NbCrGe(101̄0) surface in P6̄2m, hexagonal (terminated by Nb over Ge) was studied in r²SCAN, where its surface energy per unit area equals 2.41 J m-2.